Computed values

Task: estimate the G0W0+BSE result for ZrMoWO₈ in Cm, no. 8.
Answer: binding energy of the lowest direct exciton 0.887 eV, energy of the lowest bright exciton 3.849 eV and refractive index at 589 nm with excitons 2.107

Task: estimate the G0W0+BSE result for SrLa₂SnO₆ in R3, no. 146 (remark: doubtful).
Answer: binding energy of the lowest direct exciton 0.552 eV, energy of the lowest bright exciton 5.156 eV and refractive index at 589 nm with excitons 2.033

Task: estimate the HSE06+BSE result for AgSbF4 in P4/mmm.
Answer: binding energy of the lowest direct exciton 0.929 eV

Q: What does HSE06+BSE give for CB4Cl6O in R3m (+4.5% shear strain between [11-20] and [0001])?
A: The binding energy of the lowest direct exciton is 2.462 eV, the energy of the lowest bright exciton is 3.560 eV and the refractive index at 589 nm with excitons is 1.824.

Q: What does HSE06+BSE give for carbon tetrafluoride in Cmc2₁, no. 36?
A: The binding energy of the lowest direct exciton is 3.594 eV, the energy of the lowest bright exciton is 9.165 eV and the refractive index at 589 nm with excitons is 1.331.

Q: What does HSE06+BSE give for cesium hexafluoroiodate(V) in R3̄m, no. 166?
A: The binding energy of the lowest direct exciton is 2.560 eV, the energy of the lowest bright exciton is 2.784 eV, the onset of strong absorption (10 per μm) is 2.694 eV, the reflectance at 589 nm is 6.506 % and the refractive index at 589 nm is 1.685.

Task: estimate the HSE06+BSE result for BaMgNH in P6₃mc, no. 186.
Answer: binding energy of the lowest direct exciton 0.463 eV, energy of the lowest bright exciton 2.603 eV and onset of strong absorption (10 per μm) 2.506 eV

Q: What does HSE06+BSE give for CsHgN3O6 in R3?
A: The binding energy of the lowest direct exciton is 1.798 eV.

Q: What does HSE06+BSE give for CS₁₄ in R3̄m, no. 166?
A: The binding energy of the lowest direct exciton is 1.801 eV and the energy of the lowest bright exciton is 2.805 eV.

Q: What does HSE06+BSE give for Ga₂Si₄O₁₁ in P1̄, no. 2?
A: The binding energy of the lowest direct exciton is 1.386 eV, the energy of the lowest bright exciton is 4.233 eV and the refractive index at 589 nm with excitons is 1.599.

Q: What does HSE06+BSE give for C-type lutetium pyrosilicate (at 4.5 gigapascals) (remark: doubtful)?
A: The binding energy of the lowest direct exciton is 1.137 eV, the energy of the lowest bright exciton is 5.473 eV and the refractive index at 589 nm with excitons is 1.847.
In the lab, Lu2Si2O7 (C2/m) shows a refractive index of 1.74 (Ce-doped).

Task: estimate the HSE06+BSE result for beta-beryllium oxide ([100] axis strained by -3%, remaining dimensions unchanged).
Answer: binding energy of the lowest direct exciton 0.695 eV, energy of the lowest bright exciton 8.751 eV and refractive index at 589 nm with excitons 1.752
As measured, unstrained BeO (bromellite (wurtzite type), P63mc) has a refractive index of 1.719 (at 589 nm). As measured, unstrained BeO (wurtzite, P63mc) has an exciton binding energy of 175 meV.

Q: What does HSE06+BSE give for H2Ca2O3 in P-3m1?
A: The binding energy of the lowest direct exciton is 0.714 eV, the energy of the lowest bright exciton is 4.783 eV and the refractive index at 589 nm with excitons is 1.758.

Task: estimate the G0W0+BSE result for AgNbWO₆ in P4̄2₁m, no. 113.
Answer: binding energy of the lowest direct exciton 0.598 eV, reflectance at 589 nm 18.16 % and refractive index at 589 nm 2.485

Q: What does G0W0+BSE give for cadmium selenate in Cmcm, no. 63?
A: The binding energy of the lowest direct exciton is 0.754 eV and the refractive index at 589 nm with excitons is 1.800.

Q: What does HSE06+BSE give for Na₂ZrSeO₆ in R3̄, no. 148 ((0001) in-plane biaxial strain of +2%, no out-of-plane cell relaxation)?
A: The binding energy of the lowest direct exciton is 0.498 eV and the refractive index at 589 nm with excitons is 2.061.

Q: What does HSE06+BSE give for BaCF in C2/m?
A: The binding energy of the lowest direct exciton is 1.339 eV and the refractive index at 589 nm with excitons is 1.829.

Q: What does HSE06+BSE give for C₇H₆N₂ in P2₁, no. 4 (at 1.5 gigapascals)?
A: The binding energy of the lowest direct exciton is 1.152 eV, the energy of the lowest bright exciton is 3.260 eV and the refractive index at 589 nm with excitons is 2.011.

Q: What does HSE06+BSE give for C2H3N in Cmc21 (at 3 GPa)?
A: The binding energy of the lowest direct exciton is 2.909 eV, the energy of the lowest bright exciton is 5.125 eV and the refractive index at 589 nm with excitons is 1.727.

Q: What does evGW+BSE give for KTlCl4 in I41/a?
A: The binding energy of the lowest direct exciton is 1.644 eV, the energy of the lowest bright exciton is 4.471 eV and the refractive index at 589 nm with excitons is 1.686.

Q: What does HSE06+BSE give for H5NCl2 in Imm2 (+3.6% shear strain between [010] and [001])?
A: The binding energy of the lowest direct exciton is 1.193 eV, the energy of the lowest bright exciton is 5.679 eV and the refractive index at 589 nm with excitons is 1.686.

Task: estimate the HSE06+BSE result for PbTiAs2O8 in P-3 (on the lattice of BaTiAs2O8).
Answer: binding energy of the lowest direct exciton 0.822 eV, energy of the lowest bright exciton 3.704 eV, onset of strong absorption (10 per μm) 3.741 eV, reflectance at 589 nm 14.27 % and refractive index at 589 nm 2.214

Task: estimate the HSE06+BSE result for RaP₂O₆ in P3̄1m, no. 162.
Answer: binding energy of the lowest direct exciton 0.690 eV and refractive index at 589 nm with excitons 1.789

Q: What does HSE06+BSE give for LaGaH₄F₂ in I4/mmm, no. 139 (remark: doubtful)?
A: The binding energy of the lowest direct exciton is 1.295 eV and the energy of the lowest bright exciton is 2.706 eV.